DFT results

crystal  symmetry  observed  theory  remark  heat of formation [eV atom⁻¹]
Ca6Mg2O  Fm-3m  -  r2SCAN  -  -0.7
lanthanum disilicide (LaSi2)  P6/mmm  LaSi2 (I41/amd): formation enthalpy = -44.4 kcal/mol (298 K)  PBEsol  -  -0.7
FrPb2F5  I4/mmm  -  r2SCAN  -  -2.6
CsInS2  R-3m  -  PET-OMAD-S (machine-learned potential)  -  -0.9
BaSr2SnN  P4/mmm  -  r2SCAN  -  -0.7
InAuSn  I4/mmm  -  MACE-MPA-0 (machine-learned potential)  -  -0.1
Ir4In4AlB  C2/m  -  LDA  -  -0.3
RbP3  I4/mcm  -  r2SCAN+D3(BJ)  -  0.0
Ti4AuInN2  P-6m2  -  HSE06  doubtful: it includes the strain energy of another functional's geometry  -1.2
Ag2SnTeO6  R3  -  r2SCAN  -  -1.0
Pb6CdTe7  I4/mmm  -  vdW-DF  doubtful: it includes the strain energy of another functional's geometry  -0.4
Mg2CdHgTe4  Pm  -  SevenNet-0 (machine-learned potential)  -  -0.6
LaY3Ni4  Cm  -  LDA  doubtful: it includes the strain energy of another functional's geometry  -0.3
InAlWO6  P-31c  -  SCAN+rVV10  -  -2.5
GaAlTeS2  Cmc2_1  -  LDA  -  -0.8
LiCa2Mg3Au6  Cmmm  -  optB88-vdW  doubtful: it includes the strain energy of another functional's geometry  -0.7
In2PbBr6  R3  -  PBEsol  -  -0.9
MoWAl  I4mm  -  HSE06  doubtful: it includes the strain energy of another functional's geometry  -0.1
Li6InSn  P-6m2  -  r2SCAN+D3(BJ)  -  -0.3
double perovskite Ba2ScTaO6  Fm-3m  -  WC  -  -3.4
ordered Cd0.75Zn0.25Te  Pm  -  r2SCAN  -  -0.6
Pd2Ni2GeSi  P4mm  -  PBEsol  -  -0.6
CaSn2Se2S  Amm2  -  r2SCAN  -  -1.1
V2Fe  P-3m1  -  PET-OMat-S (machine-learned potential)  -  -0.2
TiRuGe  P-62m  -  HSE06  doubtful: it includes the strain energy of another functional's geometry  -0.8
In4GaP2As3  R3m  -  LDA  doubtful: it includes the strain energy of another functional's geometry  -0.2
ordered Cs0.5Rb0.5S  Imm2  -  HSE06  -  -1.0
MgCuZn2Se4  I-42m  -  PET-OMAD-S (machine-learned potential)  -  -0.6
SnGe2C5  R3m  -  SCAN+rVV10  doubtful: it includes the strain energy of another functional's geometry  1.0
HfZr2RuN4  P-6m2  -  HSE06  -  -1.0
InGaSSe2  Cc  -  SevenNet-l3i5 (machine-learned potential)  -  -0.6
ilmenite cadmium metastannate  R-3  -  MACE-MPA-0 (machine-learned potential)  -  -1.6